{"compound": "amorphous indium-gallium oxide (3:1 In:Ga)", "system": "O atom (bonded to 3 In and 1 Ga at 1.98 to 2.54 Å), defect-free, quenched sample 1", "method": "HSE06 on r2SCAN geometries", "remark": "such values missed their lab check; a learned potential made the glass", "NQCC C_Q for ¹⁷O [MHz]": 2.41}
{"compound": "amorphous InGaZnO4", "system": "O atom (neighbours Zn at 2.04 Å (which has 4 O), In at 2.08 Å (5 O), Zn at 2.09 Å (4 O), In at 2.11 Å (5 O); 2.75 Å from the defect) at an O vacancy (charge 0; the missing O was bonded to 2 In and 1 Zn; nearest metals Zn at 1.7 Å, In at 1.8 Å, In at 2.2 Å, Zn at 2.7 Å and Zn at 3.1 Å)", "method": "DFT-r2SCAN", "remark": "such values missed their lab check; a learned potential made the glass", "NQCC C_Q for ¹⁷O [MHz]": -2.25, "electric-field-gradient (EFG) asymmetry η": 0.48}
{"compound": "amorphous indium-gallium oxide (2:1 In:Ga)", "system": "O atom (bonded to 4 In; 3.05 Å from the defect) at interstitial H (charge -1; as a hydroxyl; nearest metals Ga at 2.4 Å, In at 2.7 Å, In at 2.8 Å, In at 2.8 Å and In at 3.2 Å)", "method": "HSE06 on r2SCAN geometries", "remark": "such values missed their lab check; a learned potential made the glass; it may ionize in a larger cell; metals trap two of the electrons, and in HSE06 such forms are almost never as stable as charge +1", "NQCC C_Q for ¹⁷O [MHz]": 3.04}
{"compound": "amorphous In-Ga-Zn oxide (In:Ga:Zn = 2:3:1)", "system": "O atom (bonded to 1 In, 1 Ga and 1 Zn; 3.35 Å from the defect) at an O vacancy holding two H (charge 0; as two H on metals; the missing O was bonded to 1 In and 2 Ga; nearest metals Ga at 1.8 Å, In at 2.1 Å, Ga at 2.5 Å, Zn at 3.3 Å and Ga at 3.4 Å)", "method": "DFT-r2SCAN", "remark": "such values missed their lab check; a learned potential made the glass", "NQCC C_Q for ¹⁷O [MHz]": 5.28, "electric-field-gradient (EFG) asymmetry η": 0.29}
{"compound": "amorphous In-Ga-Zn oxide (In:Ga:Zn = 5:1:3)", "system": "O atom (bonded to 3 In at 2.06 to 2.10 Å), defect-free, quenched sample 4", "method": "r2SCAN with semicore states", "remark": "such values missed their lab check; a learned potential made the glass", "NQCC C_Q for ¹⁷O [MHz]": 4.86}
{"compound": "amorphous In-Ga-Zn oxide (In:Ga:Zn = 2:2:1)", "system": "O atom (bonded to 3 Ga; 3.15 Å from the defect) at interstitial H (charge -1; as a hydroxyl; nearest metals Ga at 2.4 Å, Zn at 2.6 Å, Zn at 2.6 Å, In at 2.8 Å and Ga at 2.9 Å)", "method": "DFT-r2SCAN", "remark": "such values missed their lab check; a learned potential made the glass; it may ionize in a larger cell; metals trap two of the electrons, and in HSE06 such forms are almost never as stable as charge +1", "NQCC C_Q for ¹⁷O [MHz]": 4.67, "electric-field-gradient (EFG) asymmetry η": 0.42}
{"compound": "amorphous In-Ga oxide (In:Ga = 1:5)", "system": "O atom (bonded to 3 Ga; to 1 In and 2 Ga without the defect; 2.70 Å from the defect) at interstitial H (charge -1; as a hydroxyl; nearest metals Ga at 2.4 Å, Ga at 2.7 Å, In at 2.7 Å, Ga at 2.9 Å and Ga at 3.6 Å)", "method": "DFT-r2SCAN", "remark": "such values missed their lab check; a learned potential made the glass; metals trap two of the electrons, and in HSE06 such forms are almost never as stable as charge +1; includes a lasting rearrangement of the glass", "NQCC C_Q for ¹⁷O [MHz]": 5.04, "electric-field-gradient (EFG) asymmetry η": 0.09}
{"compound": "amorphous indium gallium zinc oxide with an atomic ratio of In:Ga:Zn = 3:1:2", "system": "O atom (bonded to 2 In, 1 Ga and 1 Zn; 3.50 Å from the defect) at an O vacancy (charge 0; the missing O was bonded to 2 In and 1 Ga; nearest metals In at 1.7 Å, In at 1.9 Å, Ga at 2.3 Å, In at 3.3 Å and In at 3.7 Å)", "method": "LAK on r2SCAN geometries", "remark": "such values missed their lab check; a learned potential made the glass; it may ionize in a larger cell", "NQCC C_Q for ¹⁷O [MHz]": 1.27}
{"compound": "amorphous indium gallium zinc oxide with an atomic ratio of In:Ga:Zn = 5:1:6", "system": "O atom (bonded to 2 In and 2 Zn; 2.84 Å from the defect) at an O vacancy holding two H (charge +2; as one H on metal and a hydroxyl; the missing O was bonded to 3 In; nearest metals In at 2.0 Å, In at 2.3 Å, In at 2.6 Å, In at 2.9 Å and In at 3.3 Å)", "method": "LAK on r2SCAN geometries", "remark": "such values missed their lab check; a learned potential made the glass", "NQCC C_Q for ¹⁷O [MHz]": -1.57}
{"compound": "amorphous indium gallium zinc oxide with an atomic ratio of In:Ga:Zn = 2:1:2", "system": "O atom (bonded to 4 In; 3.29 Å from the defect) at interstitial H (charge -1; as a hydroxyl; nearest metals Ga at 2.3 Å, In at 2.4 Å, In at 2.6 Å, Zn at 2.7 Å and In at 2.9 Å)", "method": "DFT-r2SCAN", "remark": "such values missed their lab check; a learned potential made the glass; metals trap two of the electrons, and in HSE06 such forms are almost never as stable as charge +1", "NQCC C_Q for ¹⁷O [MHz]": -1.42, "electric-field-gradient (EFG) asymmetry η": 0.23}
{"compound": "amorphous indium gallium zinc oxide with an atomic ratio of In:Ga:Zn = 1:1:4", "system": "O atom (bonded to 1 In and 3 Zn; 3.90 Å from the defect) at interstitial H (charge -1; as a hydroxyl; nearest metals Zn at 2.4 Å, Zn at 2.5 Å, Ga at 2.5 Å, Ga at 2.8 Å and In at 3.2 Å)", "method": "DFT-r2SCAN", "remark": "such values missed their lab check; a learned potential made the glass; it may ionize in a larger cell; metals trap two of the electrons, and in HSE06 such forms are almost never as stable as charge +1; includes a lasting rearrangement of the glass", "NQCC C_Q for ¹⁷O [MHz]": -3.27, "electric-field-gradient (EFG) asymmetry η": 0.87}
{"compound": "amorphous In-Ga oxide (In:Ga = 1:1)", "system": "O atom (bonded to 3 Ga; 2.50 Å from the defect) at an O vacancy holding one H (charge +1; as H on metal; the missing O was bonded to 1 In and 2 Ga; nearest metals Ga at 1.8 Å, In at 2.0 Å, Ga at 2.7 Å, Ga at 3.0 Å and In at 3.2 Å)", "method": "LAK on r2SCAN geometries", "remark": "such values missed their lab check; a learned potential made the glass", "NQCC C_Q for ¹⁷O [MHz]": 4.62}
{"compound": "amorphous In-Ga-Zn oxide (In:Ga:Zn = 1:2:1)", "system": "O atom (bonded to 1 Ga and 2 Zn; 2.84 Å from the defect) at an O vacancy (charge 0; the missing O was bonded to 3 Ga; nearest metals Ga at 1.5 Å, Ga at 1.7 Å, Ga at 2.6 Å, Ga at 3.4 Å and Zn at 3.4 Å)", "method": "HSE06 on r2SCAN geometries", "remark": "such values missed their lab check; a learned potential made the glass; the sign means little, as η is near 1", "NQCC C_Q for ¹⁷O [MHz]": 4.58}
{"compound": "amorphous gallium-zinc oxide (2:1 Ga:Zn)", "system": "O atom (bonded to 2 Ga and 1 Zn at 1.83 to 1.95 Å), defect-free, quenched sample 1", "method": "DFT-r2SCAN", "remark": "such values missed their lab check; a learned potential made the glass", "NQCC C_Q for ¹⁷O [MHz]": 5.51, "electric-field-gradient (EFG) asymmetry η": 0.84}
{"compound": "amorphous In-Ga-Zn oxide (In:Ga:Zn = 4:2:3)", "system": "O atom (bonded to 2 In and 1 Zn; 2.38 Å from the defect) at interstitial H (charge -1; as H on metal; nearest metals In at 1.8 Å, In at 2.2 Å, Zn at 2.4 Å, In at 2.5 Å and In at 3.1 Å)", "method": "DFT-r2SCAN", "remark": "such values missed their lab check; a learned potential made the glass; usually not the lowest form at this charge", "NQCC C_Q for ¹⁷O [MHz]": 5.27, "electric-field-gradient (EFG) asymmetry η": 0.04}
{"compound": "amorphous indium-zinc oxide (1:2 In:Zn)", "system": "O atom (neighbours Zn at 1.89 Å (which has 4 O), Zn at 1.89 Å (4 O), In at 2.03 Å (5 O); 2.69 Å from the defect) at an O vacancy holding one H (charge +1; as H on metal; the missing O was bonded to 1 In and 3 Zn; nearest metals Zn at 1.6 Å, Zn at 2.3 Å, In at 2.3 Å, Zn at 2.9 Å and Zn at 3.6 Å)", "method": "HSE06 on r2SCAN geometries", "remark": "such values missed their lab check; a learned potential made the glass; includes a lasting rearrangement of the glass", "NQCC C_Q for ¹⁷O [MHz]": 5.62, "electric-field-gradient (EFG) asymmetry η": 0.25}